According to DFT-PBEsol, a neutral V_Al center in AlB₄P₃As₂ (R3m) (supercell size: 70 atoms, reference: pure elements) has a defect formation enthalpy ΔH_f of -0.07 eV.